Computed values

| Compound | Space group | Method | Result |
|---|---|---|---|
| VGeSb | I4mm | N12 | frequency of the lowest Γ-point optical mode (negative values denote imaginary frequencies) 153.2 cm-1 |
| LaPdP | F-43m | GGA-PBEsol | frequency of the lowest Γ-point optical mode (negative values denote imaginary frequencies) 115.7 cm-1; Δn (ne − no) 0.000 |
| Zr2NiGe | P2_1/m | r²SCAN | frequency of the lowest Γ-point optical mode (negative values denote imaginary frequencies) 93.34 cm-1 |
| HfMoSi4C6 | Pmm2 | MACE-MPA-0 (machine-learned potential) | frequency of the lowest Γ-point optical mode (negative values denote imaginary frequencies) -32.99 cm-1 |